Calculated properties

| Compound | Space group | Case | Method | Remark | Highest Γ-point phonon frequency [cm^-1] |
|---|---|---|---|---|---|
| α-Ti | P63/mmc | +1.6% biaxial strain in the (0001) plane, other dimensions held | r2SCAN meta-GGA | without LO-TO splitting | 162 |